At the HSE06 hybrid DFT level, a 2D sheet of CrCl$_3$ shows an E$_{vac}$ − E$_{CBM}$ of 4.4 eV.

According to HSE06 hybrid DFT, Sn-site Li (Li$_{\mathrm{Sn}}$) in hexagonal Ni$_3$Sn (1 in 6) has a density of electronic states g(E) within roughly 0.4 eV on either side of the Fermi level of 0.565 states/eV per atom.

According to HSE06 hybrid DFT, the (010) surface plane of Ca$_2$AlSi [Amm2] (15.5 Å film) (remark: doubtful: it includes the strain energy of another functional's geometry) has a surface energy per unit area of 0.9 J/m^2.

At the DFT-LDA level, a 2D sheet of TaO$_2$I [Cmcm] (2 layers) shows an E$_{vac}$ − E$_{CBM}$ of 5.1 eV.

At the GGA-PBEsol level, the (100) surface plane of CsRb$_4$Br$_5$ [I4/mmm] (9.8 Å film) shows an ionisation energy of 5.5 eV.

According to MACE-MPA-0 (machine-learned potential), FeRu$_3$Ga$_4$ [P4/mmm] has a cell volume per atom of 14 Å³ per atom.

At the r2SCAN+rVV10 level, Co-site Ir (Ir$_{\mathrm{Co}}$) in CoCl$_3$ [C2/m] (1 in 8) shows a substitution energy of 0.8 eV.

At the GGA-PBEsol level, the (100) surface of Pd3Bi [Pmma] (11.7 Å film) shows an E$_{vac}$ − E$_F$ of 4.6 eV.

At the r2SCAN meta-GGA level, Pt-site Al (Al$_{\mathrm{Pt}}$) (11-fold site) in hexagonal Pt$_2$Si (16.7% Al) shows a density of electronic states g(E) within roughly 0.4 eV on either side of the Fermi level of 0.216 states/eV per atom.

At the r2SCAN meta-GGA level, a film with its surfaces parallel to the (010) planes of MnIr$_5$ (about 11 Å thick) (remark: doubtful) shows an E$_{vac}$ − E$_F$ of 5.3 eV.

According to PET-OMat-S (machine-learned potential), Sc$_4$PdAg$_3$ [P4/mmm] has a bulk modulus of 84 GPa.

At the HSEsol+SOC level, the (001) surface of LuTaO4 [C2/m] (13.4 Å film) shows an ionisation energy of 8.5 eV.